First-principles data

At the PET-OMAD-S+D3(BJ) (machine-learned potential) level, ordered Bi<sub>2</sub>Te<sub>1.5</sub>S<sub>1.5</sub> (Pmn2<sub>1</sub>, No. 31) (remark: doubtful: it relaxed to a cell whose proportions differ from the given one's by over 8%) shows an aggregate shear-wave velocity V<sub>S</sub> of 1.382 km/s and a Debye temperature Θ<sub>D</sub> from the average sound velocity of 151.9 K. According to evGW@r2SCAN, tetragonal scheelite BVO has a theoretical smallest valence-to-conduction band gap at the same k-point of 4.160 eV. At the MS0 level, CrB-type YGe (Cmcm) shows a theoretical band-gap energy of 0.0 eV. Experimentally, it has a band gap of 0 eV (metallic, no gap). At the mBEEF level, P<sub>4</sub>Zr<sub>3</sub> (I-43d, No. 220) shows an enthalpy of formation of -1.1 eV per atom.